Simulation summary

[optB86b-vdW] FeSi-type MnSi: ρ = 6.04 g/cc, energy relative to the most stable decomposition products = -65 meV atom⁻¹, density of states at the Fermi level = 0.63 per eV per atom [expt.: density = 5.98 g/cm³ (cubic)]